crystal & symmetry & system & theory & remark & surface energy [J/m^2] \\
\hline
Rb$_{2}$AgNiF$_{6}$ (rubidium silver nickel fluoride) & Fm$\bar{3}$m & (1 1 0)-oriented surface, 5.9 Å film & DFT (PBEsol) & - & 0.41 \\
Mg-Au-Ga compound MgAu$_{8}$Ga$_{2}$ & C2/m & (1 1 0)-oriented surface, 7.7 Å film & DFT (PBEsol) & - & 1.13 \\
damiaoite (PtIn$_{2}$) & - & (3 1 1)-oriented surface, 9.6 Å film & r2SCAN+SOC & doubtful: it includes the strain energy of another functional's geometry & 1.23 \\
Ti$_{2}$VSi$_{2}$Ge & Cmmm & (0 1 0)-oriented surface, 4.3 Å film & PET-OMat-S (machine-learned potential) & - & 0.96 \\
Pb5SSe2Te2 & C2/m & (010) surface, 4.4 Å film & PET-MAD-S 1.6 (machine-learned potential) & - & 0.21 \\
InGaNSb & Pmn21 & (100) surface, 11.5 Å film & DFT (PBEsol) & - & 0.30 \\
Ag2In3 & C2/m & (100) surface, 9.0 Å film & MACE-MPA-0 (machine-learned potential) & - & 0.36 \\
MgY2F8 & C2/m & (001) surface, 12.9 Å film & hybrid DFT (HSE06) & - & 0.65 \\